alpha-Si3N4 (P31c), -1.5% uniaxial strain along [11-20]; GGA-PBEsol; lattice constant a 7.771 angstrom; length of lattice vector c 5.653 angstrom; density 3.183 g/cc; average distance from each atom to its closest neighbor 1.728 angstrom; shortest N nearest-neighbour distance 1.722 angstrom; longest N–X distance (X = first-shell neighbor) 1.752 angstrom; vs observed: unstrained Si3N4 (α hexagonal, P31c): density 3.18 g/cm³ (theoretical density); unstrained Si3N4 (α, hexagonal, P31c): a = 7.8 Å
SnHgMn$_{2}$ (Pmmm, No. 47), +3% biaxial strain parallel to (100); GGA-PBE; lattice constant a 3.023 angstrom; unit-cell parameter b 3.889 angstrom; length of lattice vector c 6.312 angstrom; density 9.604 g/cc; average distance from each atom to its closest neighbor 2.918 angstrom; shortest Sn nearest-neighbour distance 2.910 angstrom
GaIn$_{2}$Cu$_{3}$Se$_{6}$ (P-4m2, No. 115); GGA-PBEsol; lattice constant a 4.043 angstrom; length of lattice vector c 17.07 angstrom; density 5.734 g/cc; average distance from each atom to its closest neighbor 2.432 angstrom; shortest Se nearest-neighbour distance 2.385 angstrom; longest Se–X distance (X = first-shell neighbor) 2.609 angstrom
NbTaO$_{4}$ (Pmmm, No. 47), ε_[010] = -1.2%, uniaxial; r2SCAN meta-GGA; lattice constant a 2.904 angstrom; unit-cell parameter b 6.919 angstrom; length of lattice vector c 6.997 angstrom; density 7.980 g/cc; average distance from each atom to its closest neighbor 2.000 angstrom; shortest Ta nearest-neighbour distance 1.978 angstrom